First-principles data

β-gallia, V<sub>O</sub>–C<sub>O</sub> center, charge +1, spin 1/2, on the O site with 3 Ga at a mean 1.91 Å and the O site with 4 Ga at a mean 2.01 Å, about Cs symmetry, nucleus: O with 3 Ga at 1.82 to 1.96 Å, 2.82 Å from the atom with the most spin, mean of 2 alike
functional: HSE
remark: this charge is never the stable one
principal ¹⁷O hyperfine value (smallest in size): -22.3 MHz
principal ¹⁷O hyperfine value (middle in size): -22.6 MHz
principal ¹⁷O hyperfine value (largest in size): -34.0 MHz
core-polarization part of the isotropic ¹⁷O hyperfine coupling: 2.36 MHz

interstitial N in a stack of monoclinic ZrO2(010) between TiN(001) electrodes, 2.0 Å from the electrode's outer plane at interface 1, 9.2×10¹³ per cm²
functional: LAK
remark: one site in one model; the defect moves or rebonds away from this site
number of Bader electrons that the electrode gains from the defect: -1.15
Bader charge of the N atom: -1.69 e